Computed values

Calculations on an O atom (bonded to 3 Ga; 3.18 Å from the defect) at an O vacancy (charge 0; the missing O was bonded to 3 Ga; nearest metals Ga at 1.4 Å, Ga at 1.7 Å, Ga at 2.1 Å, Ga at 3.1 Å and Ga at 3.6 Å) in amorphous indium-gallium oxide (1:5 In:Ga) with HSE06 on r²SCAN geometries (remark: such values missed their lab check; a learned potential made the glass) yield a ¹⁷O C_Q of 2.70 MHz.
Calculations on an O atom (bonded to 2 In and 1 Zn at 1.93 to 2.07 Å) in amorphous In-Ga-Zn-O (In:Ga:Zn = 1:1:2) (defect-free, melt-quenched sample 7) with r²SCAN with semicore states (remark: such values missed their lab check; a learned potential made the glass) yield a ¹⁷O C_Q of 3.67 MHz.
With LAK on r²SCAN geometries, we obtain for an O atom (bonded to 2 Ga and 1 Zn at 1.79 to 2.00 Å) in amorphous Ga-Zn oxide (Ga:Zn = 5:1) (defect-free, quenched sample 8) (remark: such values missed their lab check; a learned potential made the glass) a ¹⁷O C_Q of 5.31 MHz.
With HSE06 on r²SCAN geometries, we obtain for an O atom (bonded to 4 In; to 5 In without the defect; 2.55 Å from the defect) at an O vacancy (charge +2; the missing O was bonded to 3 In and 1 Ga; nearest metals In at 2.1 Å, Ga at 2.4 Å, In at 2.5 Å, In at 2.7 Å and Ga at 3.3 Å) in amorphous In-Ga oxide (In:Ga = 3:1) (remark: such values missed their lab check; a learned potential made the glass) a ¹⁷O C_Q of -2.61 MHz.
Calculations on an O atom (bonded to 2 In and 2 Zn; 3.01 Å from the defect) at an O vacancy holding one H (charge +1; as H on metal; the missing O was bonded to 2 In and 2 Zn; nearest metals Zn at 1.9 Å, In at 2.0 Å, Zn at 2.3 Å, In at 2.4 Å and Zn at 3.3 Å) in amorphous indium-zinc oxide (1:2 In:Zn) with r2SCAN (remark: such values missed their lab check; a learned potential made the glass) yield a ¹⁷O C_Q of 2.21 MHz and an asymmetry parameter of the nuclear quadrupole interaction of 0.79.
Calculations on an O atom (bonded to 1 In and 2 Ga at 1.85 to 2.09 Å) in amorphous indium-gallium oxide (1:1 In:Ga) (defect-free, melt-quenched sample 7) with LAK on r²SCAN geometries (remark: such values missed their lab check; a learned potential made the glass) yield a ¹⁷O C_Q of 5.32 MHz.
With r2SCAN, we obtain for an O atom (bonded to 2 In and 2 Zn; 3.50 Å from the defect) at an O vacancy holding two H (charge 0; as two H on metals; the missing O was bonded to 4 Zn; nearest metals Zn at 1.7 Å, Zn at 2.0 Å, Zn at 2.5 Å, Zn at 3.1 Å and Zn at 3.4 Å) in amorphous In-Zn oxide (In:Zn = 1:3) (remark: such values missed their lab check; a learned potential made the glass; includes a lasting rearrangement of the glass; the sign means little, as η is near 1) a ¹⁷O C_Q of 1.05 MHz and an asymmetry parameter of the nuclear quadrupole interaction of 0.95.
With LAK on r²SCAN geometries, we obtain for an O atom (bonded to 2 Ga and 2 Zn; 3.79 Å from the defect) at an O vacancy with one H 3.8 Å away (charge -1; as H on metal; the missing O was bonded to 3 Ga; the metals nearest to the vacant site are Ga at 1.4 Å, In at 2.1 Å, Zn at 2.4 Å, Ga at 3.3 Å and Ga at 3.4 Å) in amorphous In-Ga-Zn oxide (In:Ga:Zn = 1:3:2) (remark: such values missed their lab check; a learned potential made the glass; metals trap two of the electrons, and in HSE06 such forms are almost never as stable as charge +1) a ¹⁷O C_Q of -2.23 MHz.
Calculations on an O atom (bonded to 3 In and 1 Zn; 2.88 Å from the defect) at an O vacancy holding one H (charge -1; as H on metal; the missing O was bonded to 3 In and 1 Ga; nearest metals Ga at 1.8 Å, In at 2.2 Å, In at 2.4 Å, In at 2.5 Å and Ga at 3.4 Å) in amorphous In-Ga-Zn oxide (In:Ga:Zn = 2:1:2) with r2SCAN (remark: such values missed their lab check; a learned potential made the glass; it may ionize in a larger cell; metals trap two of the electrons, and in HSE06 such forms are almost never as stable as charge +1) yield a ¹⁷O C_Q of 3.25 MHz and an asymmetry parameter of the nuclear quadrupole interaction of 0.22.
Calculations on an O atom (bonded to 3 Ga; 2.73 Å from the defect) at interstitial H (charge -1; as a hydroxyl; nearest metals Ga at 2.4 Å, Ga at 2.4 Å, Ga at 2.5 Å, In at 2.6 Å and Ga at 2.8 Å) in amorphous In-Ga-Zn oxide (In:Ga:Zn = 1:4:1) with r2SCAN (remark: such values missed their lab check; a learned potential made the glass; metals trap two of the electrons, and in HSE06 such forms are almost never as stable as charge +1; includes a lasting rearrangement of the glass) yield a ¹⁷O C_Q of 4.85 MHz and an asymmetry parameter of the nuclear quadrupole interaction of 0.26.
Calculations on an O atom (bonded to 2 In and 1 Ga at 1.83 to 2.14 Å) in amorphous In-Ga-Zn oxide (In:Ga:Zn = 2:3:1) (defect-free, quenched sample 5) with LAK on r²SCAN geometries (remark: such values missed their lab check; a learned potential made the glass) yield a ¹⁷O C_Q of 3.77 MHz.
With r²SCAN with semicore states, we obtain for an O atom (bonded to 1 Ga and 2 Zn at 1.81 to 1.90 Å) in amorphous Ga-Zn oxide (Ga:Zn = 1:1) (defect-free, quenched sample 3) (remark: such values missed their lab check; a learned potential made the glass) a ¹⁷O C_Q of 5.27 MHz.